DFT results

MgZnO2 (Pmc21) with Ge on 12.5% of the Mg sites (2.6×10²¹ cm⁻³), ordered alloy, periodic array of neutral dopants, at the undoped r2SCAN lattice, no spin-orbit coupling / LAK on r²SCAN geometries (remark: not checked against measurements; the host is distorted throughout the cell; the valence band edge is ill-defined) / calculated band centre of the Ge s gap band above the VBM 1.40 eV / calculated minimum energy of the Ge s in-gap band above the VBM 1.09 eV / calculated top of the in-gap Ge s band above the valence band maximum 1.52 eV / occupation of the in-gap Ge s state 100 % / share on Ge of the Ge s level in the gap 31 %